First-principles data

formula, symmetry, case, functional, remark, extrinsic diffusion activation energy (fixed vacancy concentration) [eV]
hafnium carbide, Fm-3m, "zinc diffusion by exchange with a vacancy, on C's site, paired with a vacancy of C", RPBE on r2SCAN geometries, the same calculation in r2SCAN missed its lab check, 3.36
IrAl, Pm-3m, "manganese diffusion by exchange with a vacancy, on Ir's site, paired with a vacancy of Ir", r2SCAN, this method missed its lab check; the ideal crystal is unstable in this method; may not be converged with the cell's size; an upper bound, 5.15
Ru2Al3, I4/mmm, "zinc diffusion by exchange with a vacancy, on Ru's site, paired with a vacancy of Ru", r2SCAN, this method missed its lab check; an upper bound, 2.98
tantalum nitride, P-6m2, "tin diffusion by exchange with a vacancy, on N's site, paired with a vacancy of N", PBEsol on r2SCAN geometries, the same calculation in r2SCAN missed its lab check; may not be converged with the cell's size; a structure wasn't relaxed in its final electronic state, 3.69
ruthenium monosilicide, Pm-3m, "potassium diffusion by exchange with a vacancy, on Ru's site, paired with a vacancy of Ru", r2SCAN, this method missed its lab check; may not be converged with the cell's size; an upper bound, 2.60
titanium monosilicide, Pnma, "tungsten diffusion by exchange with a vacancy, on Ti's site, paired with a vacancy of Ti, axes b < c < a", r2SCAN, this method missed its lab check, 3.83
Ni2Si, Pnma, "Ru migration by the vacancy mechanism, on Ni's site, paired with a vacancy of Ni, axes b < a < c", r2SCAN, this method missed its lab check, 1.35
rhodium aluminide, Pm-3m, "bismuth diffusion by exchange with a vacancy, on Al's site, paired with a vacancy of Al", PBEsol on r2SCAN geometries, the same calculation in r2SCAN missed its lab check; an upper bound, 1.41
ScAl, Pm-3m, "titanium diffusion by exchange with a vacancy, on Sc's site, paired with a vacancy of Sc", optB86b-vdW on r2SCAN geometries, "the same calculation in r2SCAN missed its lab check; the whole cell distorts, so it may depend on the cell's size", 1.56
zirconium carbide, Fm-3m, "manganese diffusion by exchange with a vacancy, on Zr's site, paired with a vacancy of Zr", RPBE on r2SCAN geometries, the same calculation in r2SCAN missed its lab check; a lower path may be missing, 3.30
RuTi, Pm-3m, "tin diffusion by exchange with a vacancy, on Ru's site, paired with a vacancy of Ru", r2SCAN, this method missed its lab check; a structure wasn't relaxed in its final electronic state; an upper bound, 4.12
Ni2Al3, P-3m1, "W migration by the vacancy mechanism, on Ni's site, paired with a vacancy of Ni", RPBE on r2SCAN geometries, the same calculation in r2SCAN missed its lab check; an upper bound, 1.48
iridium monosilicide, Pnma, "silver diffusion by exchange with a vacancy, on Si's site, paired with a vacancy of Si, axes b < a < c", optB86b-vdW on r2SCAN geometries, the same calculation in r2SCAN missed its lab check, 0.59
trinickel silicide, Pm-3m, "vanadium diffusion by exchange with a vacancy, on Ni's site, paired with a vacancy of Ni", r2SCAN, this method missed its lab check; an upper bound, 0.98
MoSi2, I4/mmm, "Hf migration by the vacancy mechanism, on Mo's site, paired with a vacancy of Mo", RPBE on r2SCAN geometries, the same calculation in r2SCAN missed its lab check; may not be converged with the cell's size; an upper bound, 5.59
TaB2, P6/mmm, "Sn migration by the vacancy mechanism, on Ta's site, paired with a vacancy of Ta", optB86b-vdW on r2SCAN geometries, the same calculation in r2SCAN missed its lab check, 4.65